DFT results

## C7H4BrNS (P21), at 1.5 gigapascals
r²SCAN0 results
calculated band gap: 4.11 eV

## IrY3 (Cmcm)
MACE-MPA-0 (machine-learned potential) results
heat of formation: -0.53 eV/atom

## Cu2SiSe3 (Cc)
MN15-L results
calculated minimum vertical band gap: 1.158 eV

## Ba2CuO3 (Immm), -1.6% biaxial strain in the (001) plane
PET-OMAD-S (machine-learned potential) results
strain energy per atom: 4.288 meV/atom
average in-plane stress (tensile positive): -2.637 GPa

## Zn4SSe3 (Amm2), -1% uniaxial strain along [010]
AM05 results
directional harmonic mean hole mass ⟨1/m_h*⟩⁻¹: 0.296 m0

## CuPd2Al (P4/mmm)
r²SCAN results
electronic DOS in a window of about ±0.2 eV centered on the Fermi energy: 0.193 states/eV per atom
mean magnitude of the group velocity on the Fermi surface: 6.971 10⁵ m/s
G_VRH: 74.10 GPa
VRH Young's modulus: 194.9 GPa
second-order elastic constant C11: 257.0 GPa
second-order elastic constant C12: 126.3 GPa

## AlGa7TeSe7 (P3m1), -0.5% uniaxial strain parallel to [1-100]
r²SCAN+D3(BJ) results
calculated band gap: 1.01 eV

## Ag2Nb (P6/mmm)
RPA@r²SCAN results
heat of formation: 0.24 eV/atom

## C5H12Cl2N4OZn (P-1), at 1.5 gigapascals
r²SCAN+D3(BJ) results
largest Zn–ligand distance in the first coordination shell: 2.267 Å
(V − V_0)/V_0: -8.773 %

## LiMnAu2 (Fm-3m)
PBEsol results
minimum optical phonon frequency ω_min at the Γ point (imaginary modes negative): 83.42 cm-1

## MnPdNi4 (F-43m), spins tetrahedral
PBEsol results
net magnetic moment μ: 0.00 Bohr magnetons per atom

## Mo6HfP4 (P-6m2)
vdW-DF3-opt1 results
electronic DOS in a window of about ±0.4 eV centered on the Fermi energy: 0.675 states/eV per atom